PBE predicts that the Cd_Ag defect in AgSe (F-43m) (1/16 substitution) has a mean density of states in a window of roughly ±0.4 eV centred on EF of 0.829 states/eV per atom.

optB88-vdW gives the As_Si defect in PdSi (P2₁3) (1/16 substitution) a mean density of states in a window of roughly ±0.4 eV centred on EF of 0.363 states/eV per atom.

SCAN gives Ta3WN4 (P-6m2) a mean density of states in a window of roughly ±0.4 eV centred on EF of 0.232 states/eV per atom.

PBEsol gives the neutral W_Ti defect (site 1 of 3) in Al₈Ti₃W (Amm2) (supercell size: 36 atoms) a mean density of states in a window of roughly ±0.4 eV centred on EF of 0.530 states/eV per atom.

PBEsol predicts that a neutral Zr vacancy in HfZrN2 (P-6m2) (36-atom cell) has a mean density of states in a window of roughly ±0.4 eV centred on EF of 0.261 states/eV per atom.

PBE predicts that NbSn₂ (Fddd) has a mean density of states in a window of roughly ±0.4 eV centred on EF of 0.548 states/eV per atom.

PBEsol gives the neutral V_Sn defect in Al₃Ni₄Sn (Im-3m) (supercell size: 32 atoms) a mean density of states in a window of roughly ±0.4 eV centred on EF of 0.462 states/eV per atom.

r²SCAN gives ZrTaSi2 (R-3m) a mean density of states in a window of roughly ±0.4 eV centred on EF of 0.480 states/eV per atom.

PBEsol predicts that Zn substituting for Al (site 1 of 2) in In2AlN2As (Pm) (1 in 4) has a mean density of states in a window of roughly ±0.4 eV centred on EF of 0.085 states/eV per atom.

r²SCAN gives the Pd_Ni defect (6-fold site) in Ge₆Hf₄Ni₇ (Im-3m) (doped with 7.14% palladium) a mean density of states in a window of roughly ±0.4 eV centred on EF of 0.707 states/eV per atom.

PBE gives Sb₂Te₃ (Immm) a mean density of states in a window of roughly ±0.4 eV centred on EF of 0.619 states/eV per atom.

LDA predicts that GePdPtSi (Pmc2₁) has a mean density of states in a window of roughly ±0.4 eV centred on EF of 0.268 states/eV per atom and an alloy formation enthalpy from the Pmc21 parent compounds PdPtGe₂ and PdPtSi₂ of 4.639 meV atom⁻¹.